First-principles data

Task: estimate the DFT (PBEsol) result for MgHfTiO₅ (Amm2) (-2.4% [001] uniaxial strain).
Answer: d_max from Hf to its first coordination shell 2.191 Å and mean strain normal to the load axis 0.756 %